First-principles data

When PtCu [P4/mmm] is calculated with r2SCAN, the net magnetic moment μ is 0.00 Bohr magnetons per atom.